Computed values

tetragonal IrNbCa in P4/nmm
functional: r²SCAN
mean atoms-in-molecules (AIM) basin volume for Ca: 16.0 Å^3
mean atoms-in-molecules (AIM) basin volume for Nb: 16.4 Å^3
mean atoms-in-molecules (AIM) basin volume for Ir: 37.9 Å^3

trigonal Ga2Pt2ScBa in P-3m1
functional: r²SCAN
mean atoms-in-molecules (AIM) basin volume for Ba: 28.0 Å^3
mean atoms-in-molecules (AIM) basin volume for Sc: 10.6 Å^3
mean atoms-in-molecules (AIM) basin volume for Pt: 28.6 Å^3
mean atoms-in-molecules (AIM) basin volume for Ga: 17.9 Å^3

triclinic GaSe2 in P-1
functional: r2SCAN+rVV10
mean atoms-in-molecules (AIM) basin volume for Ga: 14.5 Å^3
mean atoms-in-molecules (AIM) basin volume for Se: 31.6 Å^3

rhombohedral Rh12CaB6 in R-3m
functional: r²SCAN
mean atoms-in-molecules (AIM) basin volume for Ca: 14.0 Å^3
mean atoms-in-molecules (AIM) basin volume for Rh: 14.9 Å^3
mean atoms-in-molecules (AIM) basin volume for B: 7.5 Å^3

orthorhombic MnY2C2 in Pnma
functional: r²SCAN
mean atoms-in-molecules (AIM) basin volume for Y: 15.4 Å^3
mean atoms-in-molecules (AIM) basin volume for Mn: 15.0 Å^3
mean atoms-in-molecules (AIM) basin volume for C: 16.2 Å^3

trigonal Zn2Au2AgY in P-3m1
functional: r²SCAN
mean atoms-in-molecules (AIM) basin volume for Y: 15.2 Å^3
mean atoms-in-molecules (AIM) basin volume for Ag: 17.7 Å^3
mean atoms-in-molecules (AIM) basin volume for Au: 25.2 Å^3
mean atoms-in-molecules (AIM) basin volume for Zn: 14.0 Å^3

C6H5O3N in P21/m
functional: r2SCAN+rVV10
mean atoms-in-molecules (AIM) basin volume for C: 9.2 Å^3
mean atoms-in-molecules (AIM) basin volume for H: 5.1 Å^3
mean atoms-in-molecules (AIM) basin volume for O: 16.5 Å^3
mean atoms-in-molecules (AIM) basin volume for N: 9.1 Å^3

monoclinic Cr4Zr2Ge3C3 in C2/c
functional: r²SCAN
mean atoms-in-molecules (AIM) basin volume for Zr: 12.8 Å^3
mean atoms-in-molecules (AIM) basin volume for Cr: 9.6 Å^3
mean atoms-in-molecules (AIM) basin volume for Ge: 19.0 Å^3
mean atoms-in-molecules (AIM) basin volume for C: 11.3 Å^3

orthorhombic VUN2 in Pnma
functional: r²SCAN
mean atoms-in-molecules (AIM) basin volume for U: 15.8 Å^3
mean atoms-in-molecules (AIM) basin volume for V: 9.3 Å^3
mean atoms-in-molecules (AIM) basin volume for N: 10.5 Å^3

orthorhombic Na8Sb2Po in Immm
functional: r2SCAN+rVV10
mean atoms-in-molecules (AIM) basin volume for Na: 11.3 Å^3
mean atoms-in-molecules (AIM) basin volume for Sb: 72.1 Å^3
mean atoms-in-molecules (AIM) basin volume for Po: 72.6 Å^3

CsAgBr2 in Cmcm
functional: r2SCAN+rVV10
mean atoms-in-molecules (AIM) basin volume for Cs: 37.9 Å^3
mean atoms-in-molecules (AIM) basin volume for Ag: 22.5 Å^3
mean atoms-in-molecules (AIM) basin volume for Br: 35.8 Å^3

SrRhAsF in P4/nmm
functional: r²SCAN
mean atoms-in-molecules (AIM) basin volume for Sr: 17.2 Å^3
mean atoms-in-molecules (AIM) basin volume for Rh: 18.7 Å^3
mean atoms-in-molecules (AIM) basin volume for As: 23.4 Å^3
mean atoms-in-molecules (AIM) basin volume for F: 14.3 Å^3

KTl2BiBr6 in R3
functional: r2SCAN+rVV10
mean atoms-in-molecules (AIM) basin volume for K: 21.2 Å^3
mean atoms-in-molecules (AIM) basin volume for Tl: 35.5 Å^3
mean atoms-in-molecules (AIM) basin volume for Bi: 22.0 Å^3
mean atoms-in-molecules (AIM) basin volume for Br: 41.7 Å^3

Mg4In10Ga in I4/m
functional: r²SCAN
mean atoms-in-molecules (AIM) basin volume for Mg: 9.0 Å^3
mean atoms-in-molecules (AIM) basin volume for In: 33.7 Å^3
mean atoms-in-molecules (AIM) basin volume for Ga: 20.6 Å^3

CaLaCu in Cmcm
functional: r²SCAN
mean atoms-in-molecules (AIM) basin volume for Ca: 27.1 Å^3
mean atoms-in-molecules (AIM) basin volume for La: 39.8 Å^3
mean atoms-in-molecules (AIM) basin volume for Cu: 26.2 Å^3

monoclinic Al11NiLa in C2/m
functional: r²SCAN
mean atoms-in-molecules (AIM) basin volume for La: 22.2 Å^3
mean atoms-in-molecules (AIM) basin volume for Ni: 21.1 Å^3
mean atoms-in-molecules (AIM) basin volume for Al: 16.1 Å^3

monoclinic NpPaMnO6 in P2_1/c
functional: r2SCAN+U
mean atoms-in-molecules (AIM) basin volume for Mn: 12.2 Å^3
mean atoms-in-molecules (AIM) basin volume for Pa: 15.7 Å^3
mean atoms-in-molecules (AIM) basin volume for Np: 15.0 Å^3
mean atoms-in-molecules (AIM) basin volume for O: 14.0 Å^3

Y2TaRuSi2 in P-4m2
functional: r²SCAN
mean atoms-in-molecules (AIM) basin volume for Y: 17.2 Å^3
mean atoms-in-molecules (AIM) basin volume for Ta: 15.2 Å^3
mean atoms-in-molecules (AIM) basin volume for Ru: 19.8 Å^3
mean atoms-in-molecules (AIM) basin volume for Si: 24.1 Å^3

tetragonal Ga2ZnAuSr in I-4m2
functional: r²SCAN
mean atoms-in-molecules (AIM) basin volume for Sr: 19.0 Å^3
mean atoms-in-molecules (AIM) basin volume for Au: 26.6 Å^3
mean atoms-in-molecules (AIM) basin volume for Zn: 18.1 Å^3
mean atoms-in-molecules (AIM) basin volume for Ga: 20.2 Å^3

AuSbSe in Pmn21
functional: r2SCAN+rVV10
mean atoms-in-molecules (AIM) basin volume for Au: 24.0 Å^3
mean atoms-in-molecules (AIM) basin volume for Sb: 25.7 Å^3
mean atoms-in-molecules (AIM) basin volume for Se: 27.1 Å^3

V5Te8 in C2/m
functional: r2SCAN+rVV10
mean atoms-in-molecules (AIM) basin volume for V: 11.8 Å^3
mean atoms-in-molecules (AIM) basin volume for Te: 32.9 Å^3

SrCu2Au4 in I4/mmm
functional: r²SCAN
mean atoms-in-molecules (AIM) basin volume for Sr: 16.2 Å^3
mean atoms-in-molecules (AIM) basin volume for Cu: 13.2 Å^3
mean atoms-in-molecules (AIM) basin volume for Au: 21.6 Å^3

monoclinic Eu5Li2O8 in C2/m
functional: r²SCAN
mean atoms-in-molecules (AIM) basin volume for Li: 2.7 Å^3
mean atoms-in-molecules (AIM) basin volume for Eu: 15.7 Å^3
mean atoms-in-molecules (AIM) basin volume for O: 14.2 Å^3

tetragonal CrBaF4 in I4/mcm
functional: r2SCAN+U
mean atoms-in-molecules (AIM) basin volume for Ba: 23.6 Å^3
mean atoms-in-molecules (AIM) basin volume for Cr: 13.4 Å^3
mean atoms-in-molecules (AIM) basin volume for F: 15.8 Å^3

Ba2Ag4AuGa3 in P-4m2
functional: r²SCAN
mean atoms-in-molecules (AIM) basin volume for Ba: 26.7 Å^3
mean atoms-in-molecules (AIM) basin volume for Ag: 23.9 Å^3
mean atoms-in-molecules (AIM) basin volume for Au: 26.1 Å^3
mean atoms-in-molecules (AIM) basin volume for Ga: 20.9 Å^3

CaLaY2In4 in R-3m
functional: r²SCAN
mean atoms-in-molecules (AIM) basin volume for Ca: 15.1 Å^3
mean atoms-in-molecules (AIM) basin volume for La: 25.2 Å^3
mean atoms-in-molecules (AIM) basin volume for Y: 19.5 Å^3
mean atoms-in-molecules (AIM) basin volume for In: 36.5 Å^3

orthorhombic FeGeOS in P2_12_12_1
functional: r²SCAN
mean atoms-in-molecules (AIM) basin volume for Fe: 12.8 Å^3
mean atoms-in-molecules (AIM) basin volume for Ge: 16.8 Å^3
mean atoms-in-molecules (AIM) basin volume for O: 14.5 Å^3
mean atoms-in-molecules (AIM) basin volume for S: 27.4 Å^3

Ag5Al7 in Pm
functional: r²SCAN
mean atoms-in-molecules (AIM) basin volume for Ag: 20.0 Å^3
mean atoms-in-molecules (AIM) basin volume for Al: 13.8 Å^3

monoclinic Al2Ga3Y in C2/c
functional: r²SCAN
mean atoms-in-molecules (AIM) basin volume for Y: 16.7 Å^3
mean atoms-in-molecules (AIM) basin volume for Ga: 20.9 Å^3
mean atoms-in-molecules (AIM) basin volume for Al: 17.4 Å^3

Sr2Sn2Bi in P4/mbm
functional: r2SCAN+rVV10
mean atoms-in-molecules (AIM) basin volume for Sr: 21.4 Å^3
mean atoms-in-molecules (AIM) basin volume for Sn: 39.4 Å^3
mean atoms-in-molecules (AIM) basin volume for Bi: 43.6 Å^3

monoclinic Ag3SeS in C2/m
functional: r²SCAN
mean atoms-in-molecules (AIM) basin volume for Ag: 20.4 Å^3
mean atoms-in-molecules (AIM) basin volume for Se: 25.4 Å^3
mean atoms-in-molecules (AIM) basin volume for S: 22.2 Å^3

tetragonal CrZrSi in P4/nmm
functional: r²SCAN
mean atoms-in-molecules (AIM) basin volume for Zr: 15.3 Å^3
mean atoms-in-molecules (AIM) basin volume for Cr: 12.8 Å^3
mean atoms-in-molecules (AIM) basin volume for Si: 21.7 Å^3